Simulation summary

PBEsol predicts that In2HfSiO7 (space group Cm) has an average bond length from Hf to its 5 closest atoms of 2.007 Å and an average bond length from Si to its 5 closest atoms of 1.891 Å.